Co3Ni2Cu (space group P4/mmm) by MACE-MPA-0 (machine-learned potential) -> bulk modulus 205 GPa
IrNaS2 (space group R3m) by PET-MAD-S 1.6 (machine-learned potential) -> bulk modulus 73 GPa